revTPSS predicts that ZnAuSr (Imma) (remark: doubtful: it includes the strain energy of another functional's geometry) has a ΔH_f of -0.4 eV atom⁻¹.
r²SCAN+D3(BJ) predicts that BiGa4Sb3 (I4mm) (remark: doubtful: it relaxed to a cell whose proportions differ from the given one's by over 8%; without LO-TO splitting) has an ω_max(Γ) of 213 cm-1.
r²SCAN+D3(BJ)-ATM+SOC predicts that Ta2Nb2AsP3 (Pmm2) (remark: doubtful: it includes the strain energy of another functional's geometry) has a ΔH_f of -1.0 eV atom⁻¹.
GGA-PBEsol predicts that Hg2ZnAu6Pt3 (Cmm2) ((100)-plane biaxial strain: +1%) has a cell volume per atom of 17 Å3/atom.